Calculated properties

When Sc4ZnGaAl2 (R-3m) is calculated with r²SCAN, the incompressibility is 82 GPa. When Y₂RhGeSi (C2/m) is calculated with r²SCAN, the interband imaginary permittivity ε″ at 0.5 eV is 40, the interband imaginary permittivity ε″ at 0.75 eV is 33, the interband imaginary permittivity ε″ at 1 eV is 27, the interband imaginary permittivity ε″ at 1.25 eV is 21, the interband imaginary permittivity ε″ at 1.5 eV is 18 and the interband imaginary permittivity ε″ at 2 eV is 15. We ran r²SCAN on B₆O (Cmcm) and found that its slope of Eg versus pressure is 11.0 meV/GPa, its computed V(dE_g/dV) is -2.56 eV, its computed change in the smallest direct energy gap per unit volumetric strain is -2.46 eV and its bulk modulus B is 234 GPa. In the lab, B6O (R-3m) shows a bulk modulus of 181 GPa. When Sr₂YCu₂CoO₇ (Fmmm) is calculated with HSE, the computed Eg is 2.8 eV.